Relaxed structures from a DFT study of an O vacancy near the interface of Al2O3 on In-terminated InAs(001)

They can include metastable forms and reference structures, such as a clean host or a free molecule. Learned potentials proposed many of the starting structures, and made any amorphous part.

A reaction's end (Al62As40H2In48O103), relaxed in r2SCAN:
255
Lattice="12.2171 0 0 0 12.2171 0 -0.1269 -0.2775 28.9809" pbc="T T T"
In 3.277 5.439 0.021
In 2.681 0.172 0.327
In 8.944 6.123 0.545
In 6.3 8.744 0.508
In 11.934 9.027 0.487
In 6.152 2.976 0.606
In 9.216 11.831 0.632
As 1.383 4.179 1.444
As 4.439 7.311 1.639
As 1.456 10.564 1.772
As 10.727 1.315 1.912
As 4.404 1.475 1.86
As 7.405 10.588 1.997
As 7.555 4.559 2.105
As 10.638 7.396 2.06
In 0.078 5.792 3.242
In 3.002 8.957 3.207
In 2.865 3.002 3.333
In 9.161 2.922 3.375
In 9.062 9.021 3.401
In 5.897 12.144 3.443
In 5.912 6.027 3.474
In 0.029 12.041 3.451
As 1.505 7.431 4.795
As 1.494 1.408 4.935
As 7.566 1.4 4.871
As 4.425 4.433 4.934
As 10.717 4.411 4.886
As 7.526 7.524 4.929
As 4.446 10.481 4.867
As 10.632 10.53 4.907
In 6.036 2.916 6.415
In 9.107 5.949 6.355
In 12.166 8.941 6.367
In 6.038 9.053 6.445
In 2.994 12.054 6.424
In 9.081 12.066 6.409
In 12.157 2.884 6.463
In 2.974 6.002 6.466
As 4.535 1.36 7.948
As 10.598 1.371 7.944
As 7.585 4.445 7.923
As 10.612 7.451 7.925
As 1.452 10.514 7.905
As 1.454 4.438 7.961
As 4.57 7.483 7.965
As 7.556 10.573 7.973
In 3.069 9.072 9.421
In 12.136 12.046 9.43
In 3.012 2.92 9.456
In 9.095 2.918 9.472
In 6.068 5.928 9.518
In 12.097 5.903 9.487
In 9.072 8.983 9.453
In 6.059 12.101 9.539
As 1.54 7.461 10.809
As 1.429 1.403 10.944
As 10.606 10.535 10.946
As 7.572 1.456 11.044
As 4.547 4.369 11.037
As 7.594 7.458 11.043
As 4.519 10.577 11.05
As 10.627 4.354 11.076
In 0.072 9.01 12.284
In 2.927 5.931 12.429
In 9.115 -0.116 12.484
In 3.008 0.008 12.5
In -0.037 2.827 12.635
In 9.126 5.922 12.599
In 6.022 8.967 12.565
In 6.059 2.903 12.696
As 10.959 7.413 13.799
As 1.336 10.706 13.874
As 4.355 7.462 13.987
As 7.556 10.609 13.967
As 1.584 4.353 14.089
As 10.652 1.243 14.198
As 4.462 1.36 14.223
As 7.477 4.589 14.212
In 9.358 9.059 15.019
In 8.76 2.628 15.349
In 2.915 9.312 15.313
In 0.058 5.897 15.523
H 8.362 7.706 15.552
In 3.594 3.472 15.653
In 11.981 11.708 15.747
In 5.911 11.855 15.672
In 5.544 5.852 15.824
O 7.204 1.332 15.991
O 4.699 10.004 16.143
O 11.048 9.88 16.239
O 6.52 7.588 16.738
O 10.973 5.061 16.785
O 1.346 6.835 17.034
O 1.214 0.143 17.197
O 4.1 7.222 17.242
Al 5.187 8.634 17.167
O 2.455 2.722 17.359
O 8.94 2.663 17.41
O 1.804 9.696 17.422
O 8.549 9.733 17.383
O 9.774 7.633 17.545
Al 8.007 8.008 17.558
Al 9.827 5.885 17.725
Al 7.27 1.343 17.751
O 11.488 1.83 17.798
O 8.161 5.309 17.794
Al 10.518 9.258 17.808
O 6.09 -0.018 17.909
Al 0.965 1.765 17.884
Al 2.811 6.335 17.942
Al 1.164 8.249 18.097
Al 1.884 11.213 18.353
O 8.662 0.497 18.48
Al 8.2 3.761 18.556
O 5.671 9.547 18.573
Al 8.665 11.001 18.583
Al 10.003 1.778 18.704
O 6.712 2.759 18.729
O 10.434 10.757 18.797
O 11.872 8.558 18.912
Al 5.108 11.185 18.946
O 3.452 11.535 18.898
Al 2.934 3.173 19.004
O 2.575 4.937 19.056
O 2.377 7.554 19.243
O 7.533 7.68 19.284
O 5.511 5.093 19.402
O 9.997 5.89 19.483
O 1.582 2.173 19.594
O 9.198 3.054 19.86
Al 6.342 6.487 19.889
O 0.805 11.548 19.868
O 8 10.226 19.966
O 4.22 2.661 20.112
Al 5.804 3.518 20.051
Al 6.547 9.136 20.18
Al 11.208 11.54 20.154
O 10.639 0.971 20.319
O 0.207 6.216 20.337
O 5.235 7.798 20.361
O 11.54 3.43 20.481
Al 11.101 5.065 20.541
Al 3.527 7.96 20.534
Al 1.851 5.638 20.58
Al 11.591 7.878 20.554
O 5.525 10.763 20.738
Al 9.033 6.618 20.827
O 9.849 8.171 20.96
Al 0.795 2.78 21.05
O 7.432 6.071 21.239
O 2.952 9.455 21.23
Al 1.534 -0.056 21.416
Al 10.077 2.408 21.365
Al 8.905 9.742 21.434
O 3.041 6.554 21.481
O 10.595 10.547 21.512
O 3.286 0.095 21.619
O 5.916 1.085 21.648
Al 4.217 1.646 21.65
O 6.691 3.582 21.581
O 1.691 4.196 21.64
O 10.087 5.543 21.879
O 0.282 8.305 21.946
O 7.328 8.804 21.926
Al 4.078 10.667 21.915
O 0.825 1.397 22.119
Al 6.59 11.737 22.232
O 8.758 1.68 22.347
O 8.265 11.168 22.355
Al 1.642 9.355 22.506
O 0.826 10.949 22.462
Al 7.063 2.173 22.61
Al 7.065 5.149 22.716
O 3.815 2.697 22.945
O 10.98 2.977 22.923
O 5.245 5.173 22.968
Al 4.003 6.424 22.952
O 4.799 7.932 23.147
Al 11.402 10.77 23.093
O 5.35 10.941 23.161
Al 1.474 4.578 23.419
O 0.122 5.635 23.393
Al 6.513 8.16 23.378
Al 8.967 0.207 23.455
O 10.838 0.221 23.509
O 8.454 4.353 23.521
Al 10.409 4.977 23.59
O 3.002 10.409 23.595
Al 12.055 1.696 23.662
O 7.142 0.587 23.785
Al 0.003 7.449 23.795
O 1.782 8.235 23.823
Al 4.778 3.738 23.913
O 2.83 5.585 24.044
O 7.2 6.618 23.962
O 6.335 2.864 24.177
O 11.484 9.373 24.167
O 1.043 3.141 24.311
O 10.457 6.738 24.292
Al 4.256 11.319 24.445
O 6.562 9.083 24.96
O 8.927 11.343 24.952
O 4.481 0.697 25.052
Al 8.33 3.63 25.125
Al 2.661 9.182 25.057
O 0.62 0.895 25.242
Al 6.479 1.285 25.333
O 10.064 4.145 25.338
O 4.497 4.515 25.541
Al 7.483 10.468 25.533
Al 3.425 5.964 25.73
O 0.373 7.528 25.675
Al 7.3 6.402 25.757
O 3.552 7.765 25.768
O 4.211 10.161 25.778
O 8.169 2.009 25.894
Al 1.295 2.449 25.908
Al 11.979 9.27 25.897
Al 10.432 6.897 26.023
O 1.431 10.15 25.999
O 7.247 4.627 26.157
Al 5.19 8.444 26.168
O 6.443 11.738 26.215
O 11.381 10.914 26.415
Al 0.677 11.774 26.418
O 5.801 6.852 26.512
O 8.726 7.112 26.477
Al 4.093 1.392 26.633
Al 9.7 11.174 26.553
O 5.638 2.245 26.709
O 2.759 2.386 26.752
Al 5.658 4.04 26.772
Al 10.887 4.037 26.878
O 10.72 8.434 26.926
O 8.42 9.965 26.928
O 0.164 3.125 27.042
O 2.296 5.651 27.053
O 11.403 5.718 27.051
Al 5.111 10.978 27.118
Al 0.761 6.604 27.153
Al 8.716 1.786 27.606
O 4.041 -0.029 27.743
O 9.514 0.219 27.704
O 5.512 9.393 27.718
Al 9.093 8.571 27.76
O 10.038 2.905 27.945
O 0.955 0.355 27.993
H 9.125 5.063 28.044
O 5.015 4.259 28.399
O 0.962 7.598 28.522
O 7.532 1.568 28.837
In 11.925 2.038 28.828
O 8.009 7.728 28.925
O 10.005 9.742 28.966

A reaction's end (Al62As40H4In48O103), relaxed in HSE06:
257
Lattice="12.2171 0 0 0 12.2171 0 -0.1269 -0.2775 28.9809" pbc="T T T"
In 3.274 5.467 0.034
In 2.669 0.165 0.326
In 6.317 8.757 0.49
In 6.135 3.008 0.634
In 8.959 6.135 0.552
In 11.945 9.024 0.554
In 9.275 11.791 0.652
As 1.411 4.169 1.463
As 4.478 7.31 1.645
As 1.485 10.553 1.796
As 10.76 1.306 1.907
As 4.417 1.442 1.857
As 7.444 10.563 2.003
As 7.586 4.557 2.111
As 10.649 7.374 2.088
In 3.035 8.931 3.216
In 2.887 2.958 3.334
In 0.094 5.76 3.255
In 9.174 2.891 3.368
In 9.071 8.988 3.427
In 5.923 12.114 3.433
In 5.943 6.012 3.475
In 0.052 12.029 3.454
As 1.545 7.384 4.787
As 1.529 1.363 4.943
As 7.598 1.355 4.861
As 4.465 4.386 4.9
As 10.745 4.355 4.884
As 7.559 7.473 4.95
As 4.492 10.438 4.865
As 10.672 10.49 4.891
In -0.013 8.895 6.341
In 6.06 2.87 6.389
In 3.009 5.922 6.438
In 9.147 5.887 6.361
In 3.027 11.99 6.42
In 9.117 12.009 6.385
In 12.181 2.825 6.463
In 6.062 8.993 6.452
As 4.578 1.3 7.918
As 10.639 1.284 7.931
As 1.515 4.35 7.942
As 7.615 4.37 7.904
As 4.597 7.391 7.94
As 10.683 7.385 7.901
As 1.49 10.437 7.893
As 7.623 10.491 7.946
In 9.115 2.82 9.434
In -0.029 5.844 9.448
In 3.076 8.946 9.395
In 9.146 8.905 9.428
In -0.033 11.967 9.425
In 3.036 2.806 9.457
In 6.105 5.853 9.496
In 6.119 12.029 9.47
As 1.601 7.351 10.864
As 10.684 10.427 10.949
As 4.571 10.478 10.924
As 1.481 1.273 10.964
As 7.634 1.323 11.016
As 4.588 4.274 10.998
As 10.709 4.252 10.957
As 7.66 7.375 10.996
In 0.092 8.868 12.332
In 6.097 8.961 12.447
In 3.005 5.785 12.474
In 9.217 5.783 12.462
In 3.06 12.002 12.463
In 9.182 11.981 12.48
In 6.004 2.694 12.612
In 0.019 2.789 12.586
As 10.968 7.231 13.831
As 4.473 7.45 13.893
As 1.478 10.447 13.933
As 7.64 4.289 13.991
As 7.598 10.529 13.989
As 10.761 1.135 14.149
As 4.402 1.238 14.135
As 1.625 4.222 14.099
H 8.069 7.435 14.678
In 9.45 8.982 14.94
In 6.582 6.439 15.07
In 8.874 2.449 15.357
In 3.006 9.102 15.519
In 0.141 5.749 15.571
In 5.898 11.896 15.614
In 3.748 3.42 15.721
In 12.127 11.615 15.675
O 7.265 1.262 16.001
O 4.773 10.111 16.108
O 11.017 9.894 16.19
O 6.597 7.736 16.796
O 10.994 5.146 16.879
O 1.383 6.814 17.02
O 3.844 7.76 17.136
O 1.158 0.133 17.234
Al 5.254 8.793 17.161
H 4.458 5.481 17.333
O 9.612 7.705 17.305
O 2.384 2.694 17.39
O 8.923 2.676 17.401
O 1.648 9.7 17.489
O 8.566 9.83 17.455
Al 9.78 5.979 17.704
Al 7.235 1.373 17.764
O 11.463 1.889 17.837
O 8.157 5.343 17.785
Al 7.951 8.191 17.777
Al 10.483 9.324 17.76
O 6.006 0.088 17.918
Al 0.931 1.765 17.916
Al 2.923 6.421 17.884
H 4.739 5.483 18.08
Al 1.108 8.196 18.114
Al 1.829 11.203 18.392
Al 8.187 3.796 18.522
O 8.62 0.561 18.55
O 5.811 9.639 18.576
Al 9.985 1.832 18.73
O 6.697 2.821 18.725
Al 8.695 11.078 18.663
O 10.46 10.803 18.81
O 11.754 8.483 18.852
Al 5.1 11.237 18.945
O 3.423 11.434 18.902
Al 2.885 3.202 18.997
O 2.583 4.982 19.034
O 2.349 7.528 19.272
O 7.562 7.716 19.428
O 5.544 5.163 19.502
O 9.983 6.076 19.471
O 1.56 2.19 19.643
O 9.19 3.142 19.85
O 0.783 11.603 19.905
Al 6.33 6.565 20.028
O 8.015 10.272 20.018
O 4.205 2.715 20.11
Al 5.802 3.543 20.076
Al 11.197 11.603 20.181
O 10.604 1.026 20.341
O 0.178 6.238 20.329
O 5.197 7.889 20.327
Al 6.523 9.241 20.262
O 11.507 3.48 20.499
Al 11.048 5.112 20.487
Al 1.845 5.697 20.528
Al 11.539 7.879 20.544
Al 3.486 8.004 20.559
O 5.5 10.815 20.747
Al 9 6.694 20.868
O 9.828 8.231 21.042
Al 0.769 2.842 21.065
O 2.925 9.503 21.239
O 7.417 6.14 21.341
Al 1.51 0.018 21.436
Al 10.053 2.472 21.378
O 3.034 6.58 21.486
Al 8.898 9.796 21.491
O 10.57 10.622 21.539
O 3.264 0.155 21.617
O 6.68 3.629 21.603
O 1.671 4.258 21.628
O 5.896 1.141 21.669
Al 4.196 1.707 21.654
O 10.055 5.563 21.853
O 0.264 8.355 21.901
Al 4.044 10.726 21.919
O 7.295 8.868 21.971
O 0.785 1.459 22.142
Al 6.571 11.805 22.273
O 8.737 1.728 22.358
O 8.238 11.22 22.389
Al 1.599 9.405 22.491
O 0.809 11.011 22.479
Al 7.046 2.226 22.635
Al 7.04 5.18 22.78
O 10.945 3.04 22.943
O 3.79 2.744 22.954
O 5.222 5.208 22.995
Al 3.975 6.453 22.964
O 4.786 7.954 23.123
Al 11.389 10.833 23.11
O 5.324 10.988 23.161
Al 1.451 4.622 23.403
O 0.1 5.677 23.39
Al 6.485 8.189 23.409
Al 8.949 0.258 23.477
O 10.811 0.276 23.537
O 8.436 4.388 23.555
Al 10.404 5.003 23.575
O 2.986 10.452 23.599
Al 12.025 1.757 23.677
O 7.125 0.641 23.802
Al -0.015 7.487 23.791
O 1.756 8.279 23.797
Al 4.748 3.776 23.932
O 7.161 6.652 24.012
O 2.807 5.614 24.055
O 6.306 2.908 24.193
O 11.477 9.413 24.151
O 1.013 3.192 24.312
O 10.442 6.771 24.277
Al 4.241 11.345 24.456
O 6.529 9.121 24.979
Al 2.63 9.217 25.042
O 8.898 11.376 24.969
O 4.464 0.719 25.057
Al 8.325 3.677 25.163
O 0.586 0.948 25.257
Al 6.461 1.328 25.35
O 10.052 4.193 25.36
O 4.477 4.558 25.56
Al 7.462 10.496 25.557
Al 3.402 6 25.739
O 0.382 7.571 25.662
O 3.539 7.799 25.741
Al 7.266 6.432 25.798
O 4.185 10.189 25.787
O 8.153 2.048 25.909
Al 1.274 2.496 25.905
Al 11.963 9.304 25.883
Al 10.408 6.911 26.006
O 1.408 10.193 25.984
O 7.218 4.658 26.188
Al 5.161 8.484 26.184
O 6.422 11.767 26.225
O 11.362 10.951 26.409
Al 0.655 11.813 26.417
O 8.713 7.117 26.488
Al 4.069 1.413 26.631
O 5.779 6.903 26.555
Al 9.68 11.192 26.562
O 5.608 2.269 26.708
O 2.742 2.412 26.731
Al 5.631 4.056 26.787
Al 10.881 4.073 26.895
O 10.694 8.46 26.869
O 8.407 9.977 26.939
O 11.4 5.758 27.04
O 0.169 3.178 27.06
O 2.293 5.708 27.078
Al 0.746 6.653 27.147
Al 5.088 11.011 27.119
Al 8.706 1.805 27.622
O 4.014 -0.004 27.743
O 9.463 0.216 27.729
O 5.483 9.432 27.733
Al 9.101 8.577 27.751
O 10.057 2.898 27.94
O 0.95 0.376 28.001
H 9.172 5.07 28.058
O 4.993 4.264 28.415
O 0.935 7.648 28.509
O 7.507 1.651 28.831
In 11.943 2.073 28.832
O 8.026 7.733 28.927
O 10.04 9.723 28.956

A reaction's end (Al62As40H4In48O103), relaxed in HSE06:
257
Lattice="12.2171 0 0 0 12.2171 0 -0.1269 -0.2775 28.9809" pbc="T T T"
In 3.251 5.475 0.021
In 2.652 0.17 0.322
In 8.96 6.138 0.539
In 6.308 8.752 0.47
In 6.116 3.013 0.62
In 11.939 9.031 0.555
In 9.269 11.798 0.644
As 1.425 4.147 1.468
As 4.496 7.284 1.648
As 1.502 10.537 1.794
As 10.776 1.289 1.907
As 4.429 1.419 1.854
As 7.461 10.537 2.003
As 7.604 4.535 2.096
As 10.666 7.352 2.08
In 3.062 8.909 3.21
In 2.914 2.934 3.341
In 0.114 5.738 3.251
In 9.19 2.87 3.364
In 9.094 8.963 3.427
In 5.946 12.091 3.428
In 5.973 5.979 3.479
In 0.073 12.005 3.457
As 1.59 7.342 4.782
As 1.571 1.321 4.949
As 7.638 1.31 4.861
As 4.517 4.335 4.917
As 10.782 4.314 4.88
As 4.536 10.397 4.862
As 10.715 10.442 4.9
As 7.608 7.424 4.957
In 0.043 8.842 6.347
In 6.113 2.805 6.413
In 9.2 5.835 6.375
In 3.055 5.878 6.438
In 6.11 8.949 6.449
In 3.079 11.941 6.422
In 9.161 11.963 6.39
In 0.002 2.782 6.461
As 4.656 1.203 7.945
As 10.694 1.23 7.936
As 1.583 4.278 7.941
As 7.697 4.288 7.923
As 4.656 7.338 7.94
As 10.775 7.301 7.913
As 1.559 10.378 7.902
As 7.684 10.426 7.954
In 3.101 2.722 9.449
In 9.233 8.835 9.406
In 3.159 8.899 9.41
In 0.031 11.911 9.419
In 9.186 2.737 9.485
In 0.057 5.749 9.48
In 6.167 5.778 9.477
In 6.198 11.933 9.528
As 1.703 7.279 10.871
As 7.769 7.271 10.947
As 10.756 10.367 10.929
As 1.567 1.184 10.975
As 10.832 4.13 11.009
As 4.671 4.173 10.976
As 4.676 10.353 11.004
As 7.72 1.223 11.077
In 0.173 8.823 12.29
In 9.282 5.675 12.44
In 3.151 5.729 12.451
In 6.242 8.776 12.485
In 3.143 11.92 12.48
In 9.301 11.879 12.544
In 6.071 2.62 12.638
In 0.087 2.599 12.665
As 10.996 7.207 13.737
As 4.887 7.033 13.942
As 1.638 10.273 13.934
As 7.781 4.143 13.985
As 7.669 10.414 13.999
As 1.621 4.277 14.078
As 4.43 1.198 14.165
As 10.949 0.904 14.257
H 8.257 7.218 15.009
In 9.456 8.826 14.999
In 3.368 8.774 15.113
In 9.023 2.286 15.335
In 0.11 5.846 15.552
In 6.929 6.047 15.604
In 5.964 11.824 15.601
In 3.492 3.341 15.657
In 0.199 11.282 15.861
O 7.351 1.167 15.981
H 5.133 3.834 16.009
O 4.838 10.041 16.014
O 11 9.782 16.209
H 3.248 5.3 16.622
O 10.922 5.221 16.815
O 6.563 7.738 16.88
O 1.2 6.988 16.965
O 3.761 7.814 17.119
Al 5.197 8.788 17.185
O 1.237 0.262 17.282
O 8.928 2.695 17.36
O 2.431 2.779 17.399
O 9.504 7.777 17.364
O 8.065 5.327 17.483
O 8.543 9.938 17.473
Al 9.695 6.041 17.623
O 1.323 9.92 17.56
Al 7.228 1.386 17.734
Al 2.762 6.404 17.702
Al 7.861 8.354 17.849
Al 10.432 9.367 17.809
O 5.991 0.107 17.902
Al 0.93 1.87 17.924
O 11.464 2.001 17.868
Al 1.009 8.323 18.094
Al 8.156 3.837 18.43
Al 1.802 11.313 18.482
O 8.591 0.629 18.596
O 5.84 9.659 18.561
Al 9.97 1.897 18.731
O 6.681 2.852 18.66
Al 8.685 11.154 18.703
O 10.451 10.881 18.819
O 11.653 8.508 18.896
Al 5.11 11.254 18.944
O 3.429 11.373 18.924
Al 2.88 3.336 19.024
O 2.494 5.07 19.06
O 2.235 7.604 19.213
O 5.55 5.187 19.389
O 9.747 5.966 19.394
O 7.523 7.722 19.468
O 1.549 2.303 19.625
O 9.146 3.214 19.807
Al 5.795 3.598 20.02
Al 6.219 6.594 20.018
O 7.997 10.279 20.018
O 0.76 11.712 19.966
O 4.196 2.772 20.097
Al 11.175 11.665 20.208
O 0.034 6.269 20.309
O 5.119 7.945 20.309
Al 6.484 9.265 20.297
O 10.563 1.081 20.35
Al 10.907 5.126 20.428
O 11.449 3.519 20.511
Al 1.734 5.783 20.512
Al 3.389 8.057 20.476
Al 11.492 7.929 20.579
O 5.486 10.842 20.742
Al 8.878 6.736 20.813
O 9.773 8.24 21.027
Al 0.732 2.909 21.052
O 2.879 9.548 21.232
Al 10.005 2.525 21.373
O 7.305 6.196 21.352
Al 1.481 0.075 21.507
O 2.946 6.663 21.461
Al 8.87 9.819 21.501
O 10.547 10.644 21.546
O 3.239 0.199 21.618
Al 4.174 1.758 21.636
O 6.638 3.664 21.576
O 1.611 4.33 21.622
O 5.864 1.171 21.661
O 9.956 5.606 21.814
O 0.234 8.388 21.923
Al 4.014 10.76 21.903
O 7.258 8.904 21.99
O 0.749 1.533 22.147
O 8.693 1.769 22.343
Al 6.543 11.844 22.275
O 8.213 11.26 22.376
Al 1.578 9.444 22.506
O 0.776 11.052 22.519
Al 7.005 2.271 22.617
Al 6.979 5.213 22.777
O 3.74 2.777 22.942
O 10.883 3.094 22.949
Al 3.909 6.503 22.929
O 5.154 5.246 22.965
O 4.745 7.986 23.138
Al 11.35 10.87 23.129
O 5.297 11.014 23.148
Al 1.391 4.671 23.39
O 0.04 5.724 23.369
Al 6.442 8.208 23.421
Al 8.912 0.3 23.47
O 10.773 0.322 23.533
O 8.384 4.42 23.547
Al 10.345 5.053 23.542
O 2.961 10.483 23.595
Al 11.975 1.819 23.677
O 7.094 0.676 23.795
Al -0.056 7.527 23.781
O 1.729 8.313 23.808
Al 4.695 3.817 23.913
O 2.755 5.653 24.038
O 7.106 6.67 24.029
O 6.254 2.944 24.173
O 11.438 9.443 24.157
O 0.958 3.245 24.314
O 10.391 6.813 24.263
Al 4.221 11.368 24.448
O 4.438 0.744 25.047
O 6.5 9.146 24.988
Al 2.615 9.243 25.046
O 8.868 11.401 24.959
Al 8.292 3.713 25.158
O 0.552 0.987 25.252
Al 6.424 1.362 25.336
O 10.009 4.235 25.361
O 4.445 4.605 25.547
Al 7.437 10.519 25.561
Al 3.347 6.026 25.718
O 0.345 7.587 25.653
Al 7.239 6.46 25.813
O 3.519 7.82 25.751
O 4.16 10.214 25.785
O 8.121 2.078 25.896
Al 1.239 2.536 25.898
Al 11.941 9.328 25.883
Al 10.385 6.935 25.994
O 1.385 10.218 25.983
O 7.184 4.684 26.188
Al 5.139 8.508 26.198
O 6.396 11.793 26.218
O 11.341 10.98 26.398
Al 0.633 11.844 26.407
O 8.694 7.142 26.49
Al 9.659 11.217 26.548
Al 4.035 1.442 26.616
O 5.779 6.948 26.607
O 5.574 2.299 26.693
O 2.714 2.45 26.71
Al 5.595 4.085 26.774
Al 10.842 4.099 26.893
O 10.675 8.484 26.864
O 8.391 10.001 26.94
O 11.369 5.782 27.039
O 0.136 3.206 27.062
O 2.256 5.72 27.067
Al 0.715 6.67 27.139
Al 5.062 11.043 27.115
Al 8.679 1.819 27.608
O 3.984 0.029 27.73
O 9.447 0.235 27.722
Al 9.09 8.596 27.749
O 5.454 9.469 27.744
O 10.029 2.911 27.937
O 0.935 0.394 27.996
H 9.14 5.081 28.034
O 4.968 4.273 28.41
O 0.924 7.667 28.496
O 7.477 1.647 28.811
In 11.92 2.084 28.823
O 8.031 7.743 28.935
O 10.036 9.73 28.959
